{"formula": "CaPd12", "sg": "P6/mmm", "case": "Cd substituting for Pd (15-fold site), 2.78% Cd", "xc": "PBEsol", "density of states within about 0.4 eV of the Fermi level [states/eV per atom]": 1.327}
{"formula": "NbWS4", "sg": "Cm", "case": "Ta substituting for Nb (site 1 of 2), 1 in 6", "xc": "r2SCAN", "density of states within about 0.4 eV of the Fermi level [states/eV per atom]": 0.348}
{"formula": "Sc2GeTe", "sg": "#166", "xc": "HSE12s", "density of states within about 0.4 eV of the Fermi level [states/eV per atom]": 0.120}
{"formula": "B3NPAs", "sg": "#8", "case": "neutral boron monovacancy (next to 2 N), periodic cell with 24 atoms", "xc": "GFN1-xTB (tight binding)", "density of states within about 0.4 eV of the Fermi level [states/eV per atom]": 0.217}